KH3P2O6 in P21/c | r²SCAN | 3p orbital population per K atom (occupied states) 6.0 | VBM-referenced center of mass of the occupied K 3p partial DOS -11.08 eV | 1s orbital population per H atom (occupied states) 0.4 | VBM-referenced center of mass of the occupied H 1s partial DOS -7.83 eV | 3p orbital population per P atom (occupied states) 1.5 | VBM-referenced center of mass of the occupied P 3p partial DOS -5.34 eV